Computed values

According to LDA, RbBiTe2 (R-3m) has an E_f of -0.60 eV atom⁻¹.